Calculated properties

We ran r2SCAN+rVV10 on a cubic ZrRh3(100)/cubic GaSb(100) junction and found that its shortest interfacial contact distance is 2.40 Å. When ThTaN3 (Pnma) is calculated with r2SCAN, the cell volume per atom is 13 Å3/atom. We ran r2SCAN+rVV10 on Ti(0001)/1L-InSe (remark: the sheet didn't stay whole) and found that its unrelaxed interfacial cleavage energy is 5.05 J/m^2, its equilibrium interlayer distance deq is 1.90 Å, its contact work function is 4.60 eV and its vacuum level shift on adding the 2D layer is 0.554 eV. When hexagonal Cd(0001) deposited on cuprite Cu2O(111) is calculated with r2SCAN+rVV10 with HSE06 band edges (remark: this method failed a lab check: a barrier's change between two metals on one substrate), the barrier height ΦBn is 0.665 eV and the barrier height ΦBp is 1.29 eV. We ran r2SCAN+rVV10 on a bcc K(100)/tetragonal SrMoO4(001) junction and found that its shortest interfacial contact distance is 2.66 Å and its potential step due to the interface dipole is -1.20 eV. We ran r2SCAN+rVV10 with HSE06 band edges on cubic GaAs(110) on tetragonal CuInS2(101), fit 2 and found that its VBO (GaAs − CuInS2) is 0.379 eV and its CBO (GaAs − CuInS2) is 0.496 eV. When rhombohedral GaF3(10-14) on cubic KTaO3(110) is calculated with r2SCAN+rVV10 with HSE06 band edges, the VBO (GaF3 − KTaO3) is -3.35 eV and the CBO (GaF3 − KTaO3) is 0.981 eV. We ran r2SCAN+rVV10 on an orthorhombic LaOS(201)/cubic Si(110) junction and found that its interface separation energy is 1.76 J/m^2, its shortest interfacial contact distance is 1.65 Å and its potential step due to the interface dipole is -1.22 eV. When the (212) surface plane of FeGa3 (iron trigallide) (P42/mnm) (spin-restricted) is calculated with r2SCAN (remark: may be polar), the surface energy σ is 1.5 J/m^2. We ran r2SCAN+rVV10 on a fcc Ag(111)/rhombohedral CrI3(0001) junction (remark: this method failed a lab check: work of separation) and found that its interface separation energy is 0.713 J/m^2. When orthorhombic BaI2(100) on tetragonal CaMoO4(001) is calculated with r2SCAN+rVV10 with HSE06 band edges, the VBO (BaI2 − CaMoO4) is 2.37 eV and the CBO (BaI2 − CaMoO4) is 1.45 eV. When P6/mmm NbAu2(10-11) on Fm-3m CaO(100) is calculated with r2SCAN+rVV10 (remark: this method failed a lab check: work of separation), the interface separation energy is 1.06 J/m^2. When a hexagonal Pd2Si(11-21)/cubic SrMg(100) junction is calculated with r2SCAN+rVV10, the interface separation energy is 2.26 J/m^2, the shortest interfacial contact distance is 2.56 Å and the contact potential difference Φ(Pd2Si) − Φ(SrMg) is 1.69 eV. We ran r2SCAN+rVV10 on Fm-3m LaMg3(100) on Pm-3m Po(100) and found that its interface separation energy is 1.99 J/m^2, its shortest interfacial contact distance is 2.92 Å and its contact potential difference Φ(LaMg3) − Φ(Po) is -1.55 eV. We ran r2SCAN+rVV10 on a bcc Na(110)/orthorhombic YCuS2(100) junction (remark: this method failed a lab check: work of separation) and found that its interface separation energy is 0.570 J/m^2. When tetragonal TaAs(103) deposited on zinc-blende BeTe(110) is calculated with r2SCAN+rVV10 with HSE06 band edges (remark: this method failed a lab check: a barrier's change between two metals on one substrate), the barrier height ΦBn is 1.54 eV and the barrier height ΦBp is 0.847 eV.